r2SCAN+rVV10//rev-vdW-DF2 predicts that SiH2I adsorbed on Ni-terminated δ-Ni2Si(100) (axes b < a < c) precovered with 22.9 Ni per nm² (periodic surface cell of 1.05 square nanometres) (remark: the same calculation in rev-vdW-DF2 missed its lab check on clean surfaces; may include the slab's own magnetism; an adsorbed state may be short-lived) has a formation energy relative to SiH$_{4}$(g), HI(g) and H$_{2}$(g) of -3.43 eV.

LAK on r2SCAN geometries predicts that Si (Fd-3m) with V on 1.56% of the Si sites (7.7×10²⁰ cm⁻³) (periodic array of neutral dopants, at the undoped r2SCAN lattice, no spin-orbit coupling) (remark: not checked against measurements) has a total moment μ$_{tot}$ per dopant of 1.03 μ_B, a magnetic moment of the vanadium atom of 1.27 μ_B and a magnetic moment on the atoms neighboring V of -0.15 μ_B.

optB88-vdW on rev-vdW-DF2 geometries predicts that an ordered monolayer of the carboxylic acid C12H24O2 (R-COOH → RCOO* + ½ H2, R = undecyl) on adsorbate-free Rh(111) surface (packing density 5.36 molecules/nm², 1 per supercell) (remark: not checked against measurements; noisy by about 0.05 eV) has a work function Φ of the uncoated substrate of 5.47 eV.

HSE06 gives interstitial O near the interface of SiO2 on the polar faces of Al0.25Ga0.75N (5.7 Å into the amorphous SiO2 from interface 2, the N face, (000-1), of Al0.25Ga0.75N against SiO2, bonded to 1 O + 1 Si at charge +1, bonded to 1 Ga + 1 Si at charge -2) (remark: one site in one model; this method missed its lab check; includes rebonding) a vertical transition level relative to the valence band maximum of Al$_{0.25}$Ga$_{0.75}$N, q = +1 → 0 of 2.48 eV, an energy gained by relaxing the defect in charge state 0 from the geometry of charge state +1 of 2.08 eV and a ΔQ (+1/0) of 8.8 amu^½ Å.

PBEsol gives the band of the symmetric Hf-N stretch of N bonded to two C and Hf (mixed with the rock of CH3 bonded to N; symmetric N-C stretch of CH3 bonded to N; one mode per cell) at the reacting site after the step La-O-H* + Hf(NMe2)4 → La-O-Hf(NMe2)3* + HNMe2 (earlier: LaCp3 binds at O-H and loses Cp as CpH, then H2O replaces the grafted group's Cp with OH, releasing CpH (twice)) on SiO$_{2}$(101) (α-cristobalite, 4.9 single silanols/nm²) (slab model with a cell area of 1.6 nm²) (remark: not checked against measurements; another conformer than in r2SCAN+rVV10; other bonds also changed, which the equation doesn't show; the product may have lower forms; rough, from few k-points) an IR band intensity per simulation cell (sum over both field directions parallel to the surface) of 18 km/mol.

r2SCAN gives a single Co interstitial in amorphous SiOₓ, x = 1.75 (q = 0 e, averaged over the simulation cells) (remark: the glass is a bond-switching model) a total spin magnetic moment at the top of the migration barrier of 1 μ_B, a nearest-neighbor distance of Co at the transition state of migration of 2.00 angstrom and a strain energy of the glass at the transition state of migration of 1.71 eV.

HSE06 on r2SCAN geometries gives a Zn atom (neighbours O at 1.95, 1.96 and 1.98 Å; nearest metal Zn at 2.72 Å; 1.78 Å from the defect) with the most spin in its sphere at an O vacancy (charge +1; the missing O was bonded to 4 Zn; nearest metals Zn at 1.8 Å, Zn at 2.1 Å, Zn at 3.1 Å, Zn at 3.2 Å and In at 3.4 Å) in amorphous In-Ga-Zn oxide (In:Ga:Zn = 1:1:4) (remark: a learned potential made the glass; it may ionize in a larger cell; this form is never the stable one in HSE06) a s-channel spin population in the atom's projector augmented-wave sphere of 0.067 electrons, an atomic p spin population (PAW sphere) of 0.053 electrons and a n$_{d}$↑ − n$_{d}$↓ in the atom's PAW sphere of 0.006 electrons.

r2SCAN + T-matrix gives interstitial Al in 4H-SiC [P63mc] (4H polytype, charge +1) (remark: not checked against measurements; the defect's scattering is probably a little low; a charged defect's resonance can depend on the cell's size) a lowest-lying phonon scattering resonance frequency, phase-shift derived, sharp or broad of 6.1 THz.